DFT results

Sr2RuPt3Ge4 (P-4m2)
functional: r2SCAN
reflectance at 450 nm: 47 %
reflectance at 550 nm: 60 %
reflectance at 633 nm: 60 %
reflectance at 650 nm: 60 %

Mg6Ir5Zn (Cmmm)
functional: r2SCAN
reflectance at 450 nm: 59 %
reflectance at 550 nm: 64 %
reflectance at 633 nm: 67 %
reflectance at 650 nm: 67 %

TaFe4 (I4/m)
functional: r2SCAN
reflectance at 450 nm: 53 %
reflectance at 550 nm: 53 %
reflectance at 633 nm: 53 %
reflectance at 650 nm: 53 %

Y8P3SeS4 (R-3m)
functional: r2SCAN
reflectance at 450 nm: 17 %
reflectance at 550 nm: 5 %
reflectance at 633 nm: 47 %
reflectance at 650 nm: 56 %